{"compound": "Sc4Fe3RuIn4", "space_group": "Imm2", "method": "GGA-PBEsol", "mean nearest-neighbour (NN) distance of iron for a coordination number of 14 [angstrom]": 2.982}
{"compound": "HfTi2FeOs2Al6", "space_group": "No. 44", "method": "r²SCAN", "mean nearest-neighbour (NN) distance of iron for a coordination number of 14 [angstrom]": 2.830}